DFT results

| Crystal | Symmetry | System | Method | Remark | E_f [eV atom⁻¹] | lab value |
|---|---|---|---|---|---|---|
| AlSiP3 | Pnma | - | SCAN | doubtful: it includes the strain energy of another functional's geometry | -0.38 | - |
| ordered Sc3BiSe5.5S0.5 | Pm | - | PBEsol | - | -1.35 | - |
| In5Al2N3As4 | R3m | - | r2SCAN | - | -0.15 | - |
| CuIn2Sb2 | P21/c | - | OFR2 | doubtful: it includes the strain energy of another functional's geometry | 0.01 | - |
| Ca4MnHgO6 | C2/m | - | HSE06 | - | -2.33 | - |
| MnCoTe2 | P-4m2 | sheet, 1 monolayer | r2SCAN+rVV10 | doubtful: it includes the strain energy of another functional's geometry | -0.07 | - |
| Co3SiGe2 | P-3m1 | - | RPA@PBEsol | doubtful: it includes the strain energy of another functional's geometry | -0.03 | - |
| InBi3Te4 | I4/mmm | - | r2SCAN | - | -0.16 | - |
| Zr4AgZn | P4/mmm | - | SevenNet-0 (machine-learned potential) | - | -0.14 | - |
| TiMoReS6 | Cm | - | HSE06+D3(BJ) | doubtful: it includes the strain energy of another functional's geometry | -1.09 | - |
| RhMnNi2Se8 | C2/m | - | r2SCAN+rVV10 | not the ground state | -0.45 | - |
| Ge6SnTe8 | R-3 | sheet, 1 monolayer | N12 | doubtful: it includes the strain energy of another functional's geometry | -0.05 | - |
| Fe4Rh5Cu | P4/mmm | - | r2SCAN+rVV10 | doubtful: it includes the strain energy of another functional's geometry | -0.20 | - |
| ordered Hf0.5Zr0.5TiAs | Cmcm | - | OFR2 | - | -1.00 | - |
| AuAlSeS | Cm | - | MACE-MPA-0 (machine-learned potential) | - | -0.62 | - |
| Al2Te3 | I41md | - | vdW-DF-cx | doubtful: it includes the strain energy of another functional's geometry | -0.38 | Al2Te3 (phase not stated): formation enthalpy = -78 kcal/mol (298 K, combustion microbomb calorimetry) |
| ScTi3 | Cmcm | - | LDA | doubtful: it includes the strain energy of another functional's geometry | 0.08 | - |
| La2Pd3PtAgGa3 | Cm | - | PET-OMat-S (machine-learned potential) | - | -0.77 | - |
| ordered Hf1.75Ti0.25Sn | C2/m | - | r2SCAN | - | -0.30 | - |
| Hf5BN4 | I4/m | - | PET-MAD-S 1.6 (machine-learned potential) | - | -1.72 | - |
| Zr3B4 | Immm | - | SevenNet-0 (machine-learned potential) | - | -0.81 | - |
| RhNiP | P4/nmm | - | PBEsol | - | -0.74 | - |
| ordered Hg0.2Zn0.8S0.2Te0.7Se0.1 | C2 | - | LDA | - | -0.43 | - |
| Ba5SrTi4O14 | Amm2 | - | r2SCAN | - | -3.38 | - |
| CaMg3O8 | R-3 | - | HSE06 | - | -1.82 | - |
| CaGa4O7 | C2/c | - | N12 | - | -2.16 | - |
| TiMoSn | I4/mmm | - | LDA | doubtful: it includes the strain energy of another functional's geometry | -0.17 | - |
| PdAu2Cu2Zn2 | C2/m | - | HSE06 | doubtful: it includes the strain energy of another functional's geometry | -0.26 | - |
| Co3PdNi | Cmcm | - | SevenNet-0 (machine-learned potential) | - | 0.05 | - |
| HfMoSi | Pnma | - | SCAN+rVV10 | doubtful: it includes the strain energy of another functional's geometry | -0.71 | - |
| ZrTi2Pt3Si3 | P3m1 | - | r2SCAN | - | -1.08 | - |
| ordered Sr0.5Ca0.5CuP | P-3m1 | - | N12 | doubtful: it includes the strain energy of another functional's geometry | -0.75 | - |